Computed values

CuInPdTa (F-43m, no. 216) by M06-SX => density of states within about 0.2 eV of the Fermi level 0.341 states/eV per atom, mean Fermi velocity 6.525 10⁵ m/s
Ag2Cu3Ru4 (Imm2, no. 44), under an applied pressure of 8 GPa by DFT (PBEsol) => density of states within about 0.2 eV of the Fermi level 0.887 states/eV per atom
AsC2Mn4Ni (P-6m2, no. 187), under biaxial strain of +0.8% in the (11-20) plane by HISS => density of states within about 0.2 eV of the Fermi level 0.355 states/eV per atom, spin polarisation near the Fermi level -29.23 %, largest spin moment on one atom 3.096 μB
LaLuP2 (P4/mmm) by r2SCAN-L => density of states within about 0.2 eV of the Fermi level 0.063 states/eV per atom
face-centered cubic Rh, +2.4% uniaxial deformation along [111] by N12-SX => density of states within about 0.2 eV of the Fermi level 0.772 states/eV per atom, mean Fermi velocity 9.000 10⁵ m/s
GeSb2Se2Te2 (R-3m) by rSCAN => density of states within about 0.2 eV of the Fermi level 0.454 states/eV per atom
Hf2Se4Te2Zr (P-3m1, no. 164) by r2SCAN+D3(BJ) => density of states within about 0.2 eV of the Fermi level 0.113 states/eV per atom
Ni3Ti2V (R-3m, no. 166) by r2SCAN+rVV10 => density of states within about 0.2 eV of the Fermi level 1.273 states/eV per atom
Cu2GeS3 (Imm2, no. 44), under an applied pressure of 2.5 GPa by PBEsol+D3(BJ) => density of states within about 0.2 eV of the Fermi level 0.076 states/eV per atom
CrSi (P213), +1.5% biaxial strain in the (111) plane by LAK (remark: doubtful: the average over energy may be far from the value at the Fermi level itself, and can even change the other way) => density of states within about 0.2 eV of the Fermi level 0.929 states/eV per atom
Mo4NbW (Cmmm, no. 65) by r2SCAN meta-GGA => density of states within about 0.2 eV of the Fermi level 0.473 states/eV per atom, shear modulus (Hill average) 119.5 GPa, Young's modulus (Hill average) 311.7 GPa, Poisson's ratio (Hill average) 0.304, longitudinal speed of sound in a polycrystal 6.096 km/s, transverse speed of sound in a polycrystal 3.236 km/s
CaNiSi2 (P6_3/mmc, no. 194) by SCAN => density of states within about 0.2 eV of the Fermi level 0.292 states/eV per atom
BiIrTi6 (Pm-3, no. 200), under an applied pressure of 6 GPa by DFT-LDA (remark: doubtful: the average over energy may be far from the value at the Fermi level itself, and can even change the other way) => density of states within about 0.2 eV of the Fermi level 1.146 states/eV per atom
Au8ScTa (P4/m, no. 83) by HSE06 hybrid DFT => density of states within about 0.2 eV of the Fermi level 0.236 states/eV per atom
Al3Co4Si (P4/mmm, no. 123), under an applied pressure of 2.5 GPa by DFT-LDA => density of states within about 0.2 eV of the Fermi level 0.639 states/eV per atom, spin polarisation near the Fermi level 5.87 %, largest spin moment on one atom 0.261 μB
IrRhV2 (Cmmm, no. 65) by DFT (PBEsol) => density of states within about 0.2 eV of the Fermi level 0.741 states/eV per atom
Cr2PdTe6 (P-31m, no. 162) by rev-vdW-DF2 => density of states within about 0.2 eV of the Fermi level 0.444 states/eV per atom, spin polarisation near the Fermi level 34.52 %, largest spin moment on one atom 2.686 μB
AuNiSn (P-62m, no. 189), under biaxial strain of -0.8% in the (11-20) plane by DFT (PBEsol) => density of states within about 0.2 eV of the Fermi level 0.513 states/eV per atom, energy relative to the unstrained cell 0.163 meV/atom, mean in-plane stress, positive in tension -0.286 GPa
Co5Ir2Ni3 (P3m1, no. 156), keeping the Ru3Ir2Co5 lattice by r2SCAN meta-GGA => density of states within about 0.2 eV of the Fermi level 0.929 states/eV per atom, spin polarisation near the Fermi level -64.84 %, largest spin moment on one atom 2.107 μB
S3Sn2Te3V (P3m1, no. 156) by mBEEF => density of states within about 0.2 eV of the Fermi level 0.457 states/eV per atom, spin polarisation near the Fermi level 38.32 %, largest spin moment on one atom 1.854 μB
Mo3Sb (Pm-3n), +1% biaxial strain in the (001) plane by SCAN => density of states within about 0.2 eV of the Fermi level 0.662 states/eV per atom
Pt8Al (I4/mmm), -3% uniaxial strain along [001], other dimensions held by OFR2 => density of states within about 0.2 eV of the Fermi level 0.859 states/eV per atom, energy relative to the unstrained cell 14.79 meV/atom, uniaxial stress, positive in tension -11.03 GPa
Ir5TaV4 (P4/mmm, no. 123), keeping the V4CrIr5 lattice by optB88-vdW => density of states within about 0.2 eV of the Fermi level 1.000 states/eV per atom
NbSe6Sn2 (C2/m, no. 12), under an applied pressure of 1.5 GPa by r2SCAN+D3(BJ) => density of states within about 0.2 eV of the Fermi level 0.202 states/eV per atom
AuCu2GaSe4 (I-42m, no. 121) by HSE06 hybrid DFT (remark: doubtful: the average over energy may be far from the value at the Fermi level itself, and can even change the other way) => density of states within about 0.2 eV of the Fermi level 0.508 states/eV per atom
HfKS2 (R-3m, no. 166) by DFT-LDA => density of states within about 0.2 eV of the Fermi level 0.348 states/eV per atom, mean Fermi velocity 5.971 10⁵ m/s, shear modulus (Hill average) 44.13 GPa, Young's modulus (Hill average) 109.8 GPa, elastic constant C11 137.3 GPa, elastic constant C12 34.64 GPa
PtPd4Ag3Au (Imm2), +3.38% shear strain between [001] and [100] by r2SCAN meta-GGA => density of states within about 0.2 eV of the Fermi level 0.502 states/eV per atom, energy relative to the unstrained cell 3.995 meV/atom, shear stress 2.442 GPa
Al6TaTi (C2/m, no. 12) by WC => density of states within about 0.2 eV of the Fermi level 0.318 states/eV per atom
AlBi5Y4 (I4/m, no. 87) by r2SCAN meta-GGA => density of states within about 0.2 eV of the Fermi level 0.325 states/eV per atom
KS (P6_3/mmc, no. 194), starting prototype: NiAs by rSCAN => density of states within about 0.2 eV of the Fermi level 1.165 states/eV per atom, mean Fermi velocity 2.718 10⁵ m/s
BiS3Sc4 (I4/mmm, no. 139), -2% uniaxial deformation along [110] by DFT (PBEsol) => density of states within about 0.2 eV of the Fermi level 0.462 states/eV per atom, energy relative to the unstrained cell 2.389 meV/atom, uniaxial stress, positive in tension -1.927 GPa
Mo2Si (P-31m, no. 162), under biaxial strain of +1.5% in the (0001) plane by SCAN => density of states within about 0.2 eV of the Fermi level 0.436 states/eV per atom